At the PBEsol+D3 level, monoclinic K2PbSeTe (010) (No. 11) (t_film = 11.3 Å) shows a calculated band gap Eg of 1.4 eV.
According to rVV10, a 2D sheet of monoclinic ZrSn2S5Se (No. 8) (1L) has a formation energy per atom of -0.7 eV atom⁻¹.
At the DFT-LDA level, tetragonal Ti-Nb-Mo compound Ti2Nb5Mo (No. 139) shows an average DOS within approximately ±0.4 eV of the Fermi level of 1.489 states/eV per atom.
At the r2SCAN meta-GGA level, a Cd-for-Ga substitution in tetragonal Ga2Se2Te (No. 109) (1 out of 12) shows a lattice parameter a of 7.345 Å, a c lattice constant of 10.93 Å, an average bond length at the dopant site (4 nearest neighbors) of 2.702 Å and a volumetric strain based on volume per atom of 1.159 %.
According to rVV10, a 2D sheet of monoclinic Hf2Pt3S7Se3 (No. 8) (1L) (remark: doubtful) has a conduction band minimum below the vacuum level of 4.9 eV.
According to r2SCAN+SOC, a Ge-for-Si substitution in hexagonal beryllium hafnium silicide BeHfSi (No. 194) (1 out of 24) (remark: doubtful: it includes the strain energy of another functional's geometry) has a ΔE_sub of 0.3 eV.
At the DFT (PBEsol) level, tetragonal ytterbium ruthenium silicide YbRu2Si2 (100) (No. 139) (t_film = 8.3 Å) shows a surface formation energy of 2.3 J/m^2.
At the DFT (PBEsol) level, tetragonal Zr-Au-Ag compound Zr6AuAg (100) (No. 139) (t_film = 11.2 Å) shows a surface formation energy of 1.8 J/m^2.
According to r2SCAN+D3(BJ)-ATM, a 2D sheet of monoclinic Pd2GeO6 (No. 12) (1L) has an ionisation energy of 8.3 eV.
At the DFT (PBEsol) level, cubic tin platinum germanide SnPtGe (No. 216) shows an elastic constant C44 of 14.13 GPa, a Voigt-Reuss-Hill Poisson ratio ν_VRH of 0.427, a polycrystalline longitudinal elastic wave velocity vl of 3.652 km/s, a transverse wave speed cT in a polycrystalline solid of 1.300 km/s and a θD^el of 161.2 K.
According to HSE06 hybrid DFT, a C-for-N substitution (site 6 of 6) in triclinic barium tungsten nitride BaWN3 (No. 1) (16.7% C doping) has a calculated largest Eg near the Fermi energy of 0.628 eV, a calculated energy of the lowest unoccupied state relative to the highest occupied state of 0.628 eV, a net spin magnetisation per cell of 1 μ_B and a maximum atom-resolved spin moment of 0.121 μ_B.
At the r2SCAN meta-GGA level, orthorhombic potassium tin hydride KSnH (No. 40) shows a hole effective mass mh* harmonically averaged over directions of 0.489 m_0.
According to MACE-MPA-0 (machine-learned potential), tetragonal Ir-Rh compound Ir2Rh (No. 139) has a mean atomic volume of 14 Å3/atom.
According to DFT (PBEsol), trigonal Ti-Nb-Mo compound TiNbMo (No. 156) has a mean atomic volume of 16 Å3/atom.
At the HSE06 hybrid DFT level, monoclinic thallium indium selenide TlInSe (No. 12) shows an average DOS within approximately ±0.2 eV of the Fermi level of 0.127 states/eV per atom.
At the r2SCAN+D3(BJ) level, a 2D sheet of monoclinic Pt3TeS2Se3 (No. 8) (1L) shows a cleavage energy Ecl of 0.4 J/m^2.